{"formula": "the aqueous cleavage of the Zr-O bond of Zr(OH)3-OZr(OH)3 (a cluster model of ZrO2) by HF2⁻", "case": "3 further explicit waters, etchant at 1 mol/L, a path on which the metal first binds the new group", "xc": "ωB97M-V/SMD//B3LYP-D4", "remark": "this method missed its lab check; the change with temperature is unreliable; the metal has fewer neighbors than in many solids, so may react far more easily than its film; the metal may hold too few waters; ωB97M-V's barriers on metals are below measured ones; forms with a further bridge, which can be much lower, were left out", "largest free energy barrier at 80 °C measured from the reactants or any preceding minimum [kJ mol⁻¹]": 51.5, "log₁₀(k_TST/s⁻¹) per bond (80 °C, [etchant] = 1 M)": 5.3}
{"formula": "Si–H bond-breaking reaction of SiH₂(GeH₃)–H, a cluster model for SiGe, with HF₂⁻(aq)", "case": "3 extra explicit H2O, [etchant] = 1 M, associative pathway", "xc": "ωB97M-V/SMD//B3LYP-D4", "remark": "this method missed its lab check; the change with temperature is unreliable", "largest free energy barrier at 80 °C measured from the reactants or any preceding minimum [kJ mol⁻¹]": 81.8, "log₁₀(k_TST/s⁻¹) per bond (80 °C, [etchant] = 1 M)": 0.8}
{"formula": "Si–N bond rupture upon H₃PO₄ attack on the silicon nitride model compound Si(NH₂)₃-NHSiH₃ in aqueous media", "case": "3 extra explicit H2O, [etchant] = 1 M, associative pathway", "xc": "ωB97M-V/SMD//B3LYP-D4", "remark": "this method missed its lab check; the change with temperature is unreliable; probably overstates the barrier, as another protonated group would leave first; ωB97M-V's Si-N barriers are far below those from measured etch rates", "largest free energy barrier at 80 °C measured from the reactants or any preceding minimum [kJ mol⁻¹]": 57.9, "log₁₀(k_TST/s⁻¹) per bond (80 °C, [etchant] = 1 M)": 4.3, "largest free energy barrier at 160 °C measured from the reactants or any preceding minimum [kJ mol⁻¹]": 59.4, "log₁₀(k_TST/s⁻¹) per bond (160 °C, [etchant] = 1 M)": 5.8}
{"formula": "Si-Si scission by F⁻(aq) (Si model cluster: SiHF₂-SiH₃)", "case": "3 extra explicit H2O, [etchant] = 1 M, associative pathway", "xc": "ωB97M-V/SMD//B3LYP-D4", "remark": "this method missed its lab check; the change with temperature is unreliable", "largest free energy barrier at 80 °C measured from the reactants or any preceding minimum [kJ mol⁻¹]": 66.8, "log₁₀(k_TST/s⁻¹) per bond (80 °C, [etchant] = 1 M)": 3.0}
{"formula": "W–O bond cleavage in WO₂(OH)-OWO₂OH (WO₃ cluster model) by acetic acid in aqueous solution", "case": "3 additional explicit water molecules, 1 M etchant, pathway in which the metal first binds the incoming group", "xc": "ωB97M-V/SMD//B3LYP-D4", "remark": "this method missed its lab check; the change with temperature is unreliable; rough, as its top isn't a saddle; the metal has fewer neighbors than in many solids, so may react far more easily than its film; the metal may hold too few waters; ωB97M-V's barriers on metals are below measured ones; forms with a further bridge, which can be much lower, were left out", "largest free energy barrier at 80 °C measured from the reactants or any preceding minimum [kJ mol⁻¹]": 54.2, "log₁₀(k_TST/s⁻¹) per bond (80 °C, [etchant] = 1 M)": 4.9}
{"formula": "the aqueous cleavage of the Si-O bond of Si(OH)3-OSiH3 (a cluster model of SiO2) by water (helped by F⁻)", "case": "3 further explicit waters, etchant at 1 mol/L, associative path", "xc": "ωB97M-V/SMD//B3LYP-D4", "remark": "this method missed its lab check; the change with temperature is unreliable", "largest free energy barrier at 80 °C measured from the reactants or any preceding minimum [kJ mol⁻¹]": 80.1, "log₁₀(k_TST/s⁻¹) per bond (80 °C, [etchant] = 1 M)": 1.0}
{"formula": "the aqueous cleavage of the Ge-O bond of GeF3-OGe(OH)3 (a cluster model of GeO2) by HCl", "case": "3 further explicit waters, etchant at 1 mol/L, its parts already together, associative path", "xc": "ωB97M-V/SMD//B3LYP-D4", "remark": "this method missed its lab check; the change with temperature is unreliable", "largest free energy barrier at 80 °C measured from the reactants or any preceding minimum [kJ mol⁻¹]": 25.8, "log10 of the pseudo-first-order Eyring rate constant per bond in s⁻¹ at 80 °C and 1 mol/L preassociated etchant": 9.1}
{"formula": "hydrolysis of the Si–Si bond in the SiGe cluster model SiH(GeH₃)(SiH₃)-SiH₃ in aqueous solution", "case": "3 additional explicit water molecules, pure water, direct pathway without an adduct", "xc": "ωB97M-V/SMD//B3LYP-D4", "remark": "this method missed its lab check; the change with temperature is unreliable", "largest free energy barrier at 80 °C measured from the reactants or any preceding minimum [kJ mol⁻¹]": 152.0, "per-bond log10 TST rate (rate in s⁻¹) in water alone at T = 80 °C": -9.6, "largest free energy barrier at 160 °C measured from the reactants or any preceding minimum [kJ mol⁻¹]": 165.0, "per-bond log10 TST rate (rate in s⁻¹) in water alone at T = 160 °C": -6.9}
{"formula": "Sn(OH)₃-OSn(OH)₃ + HF₂⁻ + NH₄⁺ reaction (aqueous, Sn-O cleavage, SnO₂ cluster model)", "case": "3 additional explicit water molecules, 1 M preassociated etchant, incoming ligand binds to the metal first", "xc": "ωB97M-V/SMD//B3LYP-D4", "remark": "this method missed its lab check; the change with temperature is unreliable; the metal has fewer neighbors than in many solids, so may react far more easily than its film; the metal may hold too few waters; ωB97M-V's barriers on metals are below measured ones; forms with a further bridge, which can be much lower, were left out", "largest free energy barrier at 80 °C measured from the reactants or any preceding minimum [kJ mol⁻¹]": 54.7, "log10 of the pseudo-first-order Eyring rate constant per bond in s⁻¹ at 80 °C and 1 mol/L preassociated etchant": 4.8}
{"formula": "H₂SO₄-promoted Si–N hydrolysis of the silicon nitride model cluster Si(NH₂)₃-NH₂ in water", "case": "3 additional explicit water molecules, 1 M preassociated etchant, associative pathway", "xc": "ωB97M-V/SMD//B3LYP-D4", "remark": "this method missed its lab check; the change with temperature is unreliable; ωB97M-V's Si-N barriers are far below those from measured etch rates", "activation free energy at 80 °C (largest rise from the reactants or any earlier minimum, on or off the pathway) [kJ mol⁻¹]": 46.6, "log10 of the pseudo-first-order Eyring rate constant per bond in s⁻¹ at 80 °C and 1 mol/L preassociated etchant": 6.0, "activation free energy at 160 °C (largest rise from the reactants or any earlier minimum, on or off the pathway) [kJ mol⁻¹]": 45.7, "log10 of the pseudo-first-order Eyring rate constant per bond in s⁻¹ at 160 °C and 1 mol/L preassociated etchant": 7.4}
{"formula": "the aqueous cleavage of the Si-O bond of Si(OH)F2-OSiH3 (a cluster model of SiO2) by water (helped by ethylenediamine)", "case": "3 further explicit waters, etchant at 1 mol/L, associative path", "xc": "ωB97M-V/SMD//B3LYP-D4", "remark": "this method missed its lab check; the change with temperature is unreliable", "activation free energy at 80 °C (largest rise from the reactants or any earlier minimum, on or off the pathway) [kJ mol⁻¹]": 49.7, "log₁₀(k_TST/s⁻¹) per bond (80 °C, [etchant] = 1 M)": 5.5}
{"formula": "aqueous cleavage of the Zn-O bond of Zn(OH)(H2O)2-OZn(OH)(H2O)2 (a cluster model of an oxide of In, Ga, Zn or Sn, such as IGZO or ITO) by acetic acid", "case": "3 additional explicit water molecules, 1 M etchant, pathway in which the metal first binds the incoming group", "xc": "ωB97M-V/SMD//B3LYP-D4", "remark": "this method missed its lab check; the change with temperature is unreliable; the metal has fewer neighbors than in many solids, so may react far more easily than its film; the metal may hold too few waters; ωB97M-V's barriers on metals are below measured ones; forms with a further bridge, which can be much lower, were left out", "largest free energy barrier at 80 °C measured from the reactants or any preceding minimum [kJ mol⁻¹]": 30.9, "log₁₀(k_TST/s⁻¹) per bond (80 °C, [etchant] = 1 M)": 8.3}
{"formula": "H₃PO₄-assisted hydrolysis of the Si–N bond of Si(OH)-NH at a corner of the Si₄(NH)₆ cage (silicon nitride cluster model, other corners H-terminated) in aqueous solution", "case": "3 extra explicit H2O, [etchant] = 1 M, associative pathway", "xc": "ωB97M-V/SMD//B3LYP-D4", "remark": "this method missed its lab check; the change with temperature is unreliable; ωB97M-V's Si-N barriers are far below those from measured etch rates", "largest free energy barrier at 80 °C measured from the reactants or any preceding minimum [kJ mol⁻¹]": 53.1, "log₁₀(k_TST/s⁻¹) per bond (80 °C, [etchant] = 1 M)": 5.0, "largest free energy barrier at 160 °C measured from the reactants or any preceding minimum [kJ mol⁻¹]": 54.3, "log₁₀(k_TST/s⁻¹) per bond (160 °C, [etchant] = 1 M)": 6.4}
{"formula": "wet-etch step in which aqueous OH⁻ cleaves SiH₂F-H at the Si-H bond", "case": "3 extra explicit H2O, [etchant] = 1 M, associative pathway", "xc": "ωB97M-V/SMD//B3LYP-D4", "remark": "this method missed its lab check; the change with temperature is unreliable", "largest free energy barrier at 80 °C measured from the reactants or any preceding minimum [kJ mol⁻¹]": 60.2, "log₁₀(k_TST/s⁻¹) per bond (80 °C, [etchant] = 1 M)": 4.0}
{"formula": "HF₂⁻ attack on Si(SiH₃)(OH)₂-H (a cluster representing silicon) with Si–H cleavage in water", "case": "3 extra explicit H2O, [etchant] = 1 M, associative pathway", "xc": "ωB97M-V/SMD//B3LYP-D4", "remark": "this method missed its lab check; the change with temperature is unreliable", "largest free energy barrier at 80 °C measured from the reactants or any preceding minimum [kJ mol⁻¹]": 59.6, "log₁₀(k_TST/s⁻¹) per bond (80 °C, [etchant] = 1 M)": 4.1}
{"formula": "aqueous cleavage of the Si-Si bond of Si(OH)3-SiH2BH3⁻ (a cluster model of boron-doped silicon) by F⁻", "case": "3 extra explicit H2O, [etchant] = 1 M, associative pathway", "xc": "ωB97M-V/SMD//B3LYP-D4", "remark": "this method missed its lab check; the change with temperature is unreliable; continuum solvation is poor at so high a charge", "largest free energy barrier at 80 °C measured from the reactants or any preceding minimum [kJ mol⁻¹]": 126.3, "log₁₀(k_TST/s⁻¹) per bond (80 °C, [etchant] = 1 M)": -5.8}
{"formula": "aqueous-phase reaction of F⁻ with SiH(OSiH₃)₂–OSiH₃ (HSQ cluster model) that breaks the Si–O bond", "case": "3 extra explicit H2O, [etchant] = 1 M, associative pathway", "xc": "ωB97M-V/SMD//B3LYP-D4", "remark": "this method missed its lab check; the change with temperature is unreliable", "largest free energy barrier at 80 °C measured from the reactants or any preceding minimum [kJ mol⁻¹]": 79.5, "log₁₀(k_TST/s⁻¹) per bond (80 °C, [etchant] = 1 M)": 1.1}
{"formula": "HF-induced Ge-Ge bond breaking in Ge(GeH₃)₂F-GeH₃ (a germanium cluster model) in water", "case": "microsolvated by 3 additional H2O, c(etchant) = 1 mol/L, direct path without an adduct", "xc": "ωB97M-V/SMD//B3LYP-D4", "remark": "this method missed its lab check; the change with temperature is unreliable; ωB97M-V's barriers for Ge and SiGe are far above those from measured etch rates", "largest free energy barrier at 80 °C measured from the reactants or any preceding minimum [kJ mol⁻¹]": 155.3, "log₁₀(k_TST/s⁻¹) per bond (80 °C, [etchant] = 1 M)": -10.1}
{"formula": "aqueous cleavage of the Si-H bond of Si(OSiH3)3-H (a cluster model of silicon's native oxide) by water", "case": "3 additional explicit water molecules, pure water, associative mechanism", "xc": "ωB97M-V/SMD//B3LYP-D4", "remark": "this method missed its lab check; the change with temperature is unreliable", "largest free energy barrier at 80 °C measured from the reactants or any preceding minimum [kJ mol⁻¹]": 122.8, "per-bond log10 TST rate (rate in s⁻¹) in water alone at T = 80 °C": -5.3, "largest free energy barrier at 160 °C measured from the reactants or any preceding minimum [kJ mol⁻¹]": 137.9, "per-bond log10 TST rate (rate in s⁻¹) in water alone at T = 160 °C": -3.7}
{"formula": "aqueous cleavage of the Si-Si bond of Si(SiH3)(CH3)(OH)-SiH3 (a cluster model of silicon with carbon) by HF2⁻", "case": "3 extra explicit H2O, [etchant] = 1 M, associative pathway", "xc": "ωB97M-V/SMD//B3LYP-D4", "remark": "this method missed its lab check; the change with temperature is unreliable", "largest free energy barrier at 80 °C measured from the reactants or any preceding minimum [kJ mol⁻¹]": 73.5, "log₁₀(k_TST/s⁻¹) per bond (80 °C, [etchant] = 1 M)": 2.0}
{"formula": "Ge-Si bond breaking by F⁻(aq) in SiGe modeled as a GeF₃-SiH₃ cluster", "case": "3 extra explicit H2O, [etchant] = 1 M, associative pathway", "xc": "ωB97M-V/SMD//B3LYP-D4", "remark": "this method missed its lab check; the change with temperature is unreliable; ωB97M-V's barriers for Ge and SiGe are far above those from measured etch rates", "largest free energy barrier at 80 °C measured from the reactants or any preceding minimum [kJ mol⁻¹]": 162.0, "log₁₀(k_TST/s⁻¹) per bond (80 °C, [etchant] = 1 M)": -11.1}
{"formula": "the aqueous cleavage of the B-F bond of [B(OH)3-F]⁻ by acid hydrolysis with H3O⁺", "case": "3 further explicit waters, etchant at 1 mol/L, dissociative path", "xc": "ωB97M-V/SMD//B3LYP-D4", "remark": "this method missed its lab check; the change with temperature is unreliable", "largest free energy barrier at 80 °C measured from the reactants or any preceding minimum [kJ mol⁻¹]": 41.5, "log₁₀(k_TST/s⁻¹) per bond (80 °C, [etchant] = 1 M)": 6.7, "largest free energy barrier at 160 °C measured from the reactants or any preceding minimum [kJ mol⁻¹]": 54.0, "log₁₀(k_TST/s⁻¹) per bond (160 °C, [etchant] = 1 M)": 6.4}
{"formula": "Si nitride Si-N bond cleavage by H₃PO₄ + H₃O⁺ (Si(NHSiH₃)₂(OH)-NHSiH₃ cluster, water as solvent)", "case": "3 additional explicit water molecules, 1 M preassociated etchant, associative pathway", "xc": "ωB97M-V/SMD//B3LYP-D4", "remark": "this method missed its lab check; the change with temperature is unreliable; ωB97M-V's Si-N barriers are far below those from measured etch rates", "largest free energy barrier at 80 °C measured from the reactants or any preceding minimum [kJ mol⁻¹]": 46.9, "log10 of the pseudo-first-order Eyring rate constant per bond in s⁻¹ at 80 °C and 1 mol/L preassociated etchant": 5.9, "largest free energy barrier at 160 °C measured from the reactants or any preceding minimum [kJ mol⁻¹]": 63.0, "log10 of the pseudo-first-order Eyring rate constant per bond in s⁻¹ at 160 °C and 1 mol/L preassociated etchant": 5.4}
{"formula": "hydrolytic cleavage of Ge–H by liquid water in the Ge(GeH₃)₂(SiH₃)–H cluster representing SiGe", "case": "3 additional explicit water molecules, pure water, direct pathway without an adduct", "xc": "ωB97M-V/SMD//B3LYP-D4", "remark": "this method missed its lab check; the change with temperature is unreliable; ωB97M-V's barriers for Ge and SiGe are far above those from measured etch rates", "largest free energy barrier at 80 °C measured from the reactants or any preceding minimum [kJ mol⁻¹]": 205.0, "per-bond log10 TST rate (rate in s⁻¹) in water alone at T = 80 °C": -17.5, "largest free energy barrier at 160 °C measured from the reactants or any preceding minimum [kJ mol⁻¹]": 219.1, "per-bond log10 TST rate (rate in s⁻¹) in water alone at T = 160 °C": -13.5}